Calculated properties

1. model 3 of the polar SiO2/4H-SiC interfaces, Si atom (bonded to 2 O at 1.64 to 1.67 Å, 1 C at 1.94 Å and 1 Si at 2.50 Å; 1.4 Å from the defect's centre; 1.3 Å into the amorphous SiO2 from the interface at the C face (000-1) of 4H-SiC) at an O vacancy (charge 0; 1.7 Å into the amorphous SiO2 from the interface at the C face (000-1) of 4H-SiC) in a stack: HSE06 ΔSCF (remark: atoms' shifts narrowly missed their lab check; one small model of the interface; the frozen core made Si's shifts 12% too large in test molecules) core-level Si 2p binding-energy shift (relative to the same atom without the defect) -0.69 eV
2. SiO2/GaN structure with polar interfaces, Si atom (bonded to 3 O at 1.62 to 1.64 Å and 1 Si at 2.37 Å; 1.4 Å from the defect's centre; 3.5 Å into the amorphous SiO2 from the interface at the Ga face (0001) of GaN) at an O vacancy (charge 0; 2.5 Å into the amorphous SiO2 from the interface at the Ga face (0001) of GaN) in a stack: HSE06 ΔSCF (remark: atoms' shifts narrowly missed their lab check; one small model of the interface; the frozen core made Si's shifts 12% too large in test molecules) core-level Si 2p binding-energy shift (relative to the mean line inside the amorphous SiO2 without the defect) -1.19 eV
3. SiO2-covered Si(001) (model #3), Si atom (bonded to 1 H at 1.49 Å and 3 Si at 2.27 to 2.36 Å; bonded to the added H; 2.0 Å into the Si from the interface) at a Si vacancy with added 2 H (charge +2; 2.9 Å into the Si from the interface) in a stack: HSE06 ΔSCF (remark: atoms' shifts narrowly missed their lab check; one small model of the interface; atoms move off their sites; the frozen core made Si's shifts 12% too large in test molecules) core-level Si 2p binding-energy shift (relative to the mean line inside the Si without the defect) 0.05 eV
4. 4H-SiC, Co atom occupying a Si lattice site, 4H polytype, charge +1, on the Si site with 4 C at 1.89 to 1.90 Å, atom: Si with 4 C at 1.87 to 1.91 Å, 3.1 Å from the defect: r²SCAN ΔSCF (remark: such values missed their lab check; the frozen core may make Si's shifts 10 to 20% too large) core-level Si 2p binding-energy shift (relative to the same site in the perfect crystal) 0.36 eV, core-level Si 2p binding-energy shift (relative to the mean over Si's sites in the perfect crystal) 0.38 eV, initial-state part of the Si 2p shift (relative to the same site in the perfect crystal) 0.43 eV, final-state (screening) part of the Si 2p shift (relative to the same site in the perfect crystal) -0.07 eV